First-principles data

DD-r2SCAN run on monoclinic HfO2 (P21/c), C on O's site next to interstitial H, on the O site with 3 Hf neighbours at a mean 2.08 Å, net spin 0 μB at charge +1 and 1 μB at charge 0 (remark: it has rearranged away from the named sites; a lower electronic state was found; one charge is never the lowest (negative U); one vibration describes it poorly; from an extrapolated curve; such values missed their lab check) finished: SHR in charge state 0, from the geometry of charge state +1 = 72
HISS run on alpha-quartz silicon dioxide (P3₂21), substitutional rhenium on the silicon site (ReSi), net spin 4 μB at charge -1 and 3 μB at charge -2, in a metastable form at charge -2 (remark: the spin is unsure; a lower electronic state was found; one vibration describes it poorly; such values missed their lab check) finished: SHR in charge state -1, from the geometry of charge state -2 = 150, ħΩ (charge -1, -1/-2 configuration coordinate) = 18 meV, SHR in charge state -2, from the geometry of charge state -1 = 34, ħΩ (charge -2, -1/-2 configuration coordinate) = 23 meV, FWHM at 0 K of the luminescence from hole capture by a centre of charge -2 = 0.60 eV